α-cristobalite SiO2(101) with 4.9 NH2 per nm², etch step (*O)SiF3 + HF(g) → *OH + SiF4(g) (HF breaking the last Si-O back bond; once the site has reacted with 2 HF), 1.63 nm² cell; transition-state theory on RPBE//r2SCAN+rVV10 (remark: r2SCAN+rVV10 missed its lab check on barriers; the surface is metastable, as it has a lower form); log₁₀ of the barrier-crossing rate (s⁻¹ per free site) from the gas phase at 250 °C and 1 Torr: -6.9; log₁₀ of the barrier-crossing rate (s⁻¹ per free site) from the gas phase at 600 °C and 1 Torr: -3.3; log10 of the rate constant in s⁻¹ for reaction from the adsorbed state at 25 °C: -10.5; log10 of the rate constant in s⁻¹ for reaction from the adsorbed state at 250 °C: -0.7; log10 of the rate constant in s⁻¹ for reaction from the adsorbed state at 600 °C: 4.6
Ge(100)-(2×1), with one SH and one H on each dimer, and every SH on the same side of the row, etch step (*Ge)2(*GeH)Ge(SH) + HBr(g) → (*Ge)2(*GeH)GeBr + H2S(g) (HBr replacing SH), at the Ge that starts bonded to S at 2.27, Ge at 2.45, Ge at 2.46 and Ge at 2.51 Å, whose 2.27 Å bond breaks, 1.28 nm² cell; transition-state theory on HSE06-D3(BJ)//r2SCAN+rVV10 with a CCSD(T) cluster correction (remark: r2SCAN+rVV10 missed its lab check on barriers); log₁₀ of the barrier-crossing rate (s⁻¹ per free site) from the gas phase at 25 °C and 1 Torr: -7.1; log₁₀ of the barrier-crossing rate (s⁻¹ per free site) from the gas phase at 250 °C and 1 Torr: -3.1; log₁₀ of the barrier-crossing rate (s⁻¹ per free site) from the gas phase at 600 °C and 1 Torr: -1.0; log10 of the rate constant in s⁻¹ for reaction from the adsorbed state at 25 °C: -1.5; log10 of the rate constant in s⁻¹ for reaction from the adsorbed state at 250 °C: 4.5; log10 of the rate constant in s⁻¹ for reaction from the adsorbed state at 600 °C: 7.6
otherwise H-covered Si(110), reaction SiH3CH3(g) → SiH2CH3* + H* (dissociative adsorption) at two top atoms that face each other across a trough (bare Si and bare Si), 1.25 nm² cell; transition-state theory on rev-vdW-DF2//r2SCAN+rVV10 (remark: r2SCAN+rVV10 missed its lab check on barriers); log10 r (r in s⁻¹ per free site), from the gas phase at 1 Torr and 400 °C: 4.0; log10 r (r in s⁻¹ per free site), from the gas phase at 1 Torr and 600 °C: 3.5; log10 r (r in s⁻¹ per free site), from the gas phase at 1 Torr and 800 °C: 3.2; log10 r (r in s⁻¹ per free site), from the gas phase at 1 Torr and 1000 °C: 3.1
(0001) face of β-Si₃N₄ bearing 6.0 NH₂ and 6.0 NH per 100 Å², reaction N-SiH2(NEt2)* + NH2 → N-SiH2(NEtCHMe)* + NH3 (hydrogen abstraction by a radical; following N-H* + SiH2(NEt2)2 → N-SiH2(NEt2)* + HNEt2; the grafted Si is bonded to one NH of the surface), in-plane supercell area of 1.50 nm²; transition-state theory on HSE06-D3(BJ)//r2SCAN+rVV10 (remark: not checked against measurements); log10 of the barrier-crossing rate in s⁻¹ per vacant site from the gas phase at 100 °C and 1 Torr: 4.0; log10 of the barrier-crossing rate in s⁻¹ per vacant site from the gas phase at 200 °C and 1 Torr: 4.0; log10 of the barrier-crossing rate in s⁻¹ per vacant site from the gas phase at 300 °C and 1 Torr: 4.0; log10 of the barrier-crossing rate in s⁻¹ per vacant site from the gas phase at 400 °C and 1 Torr: 4.0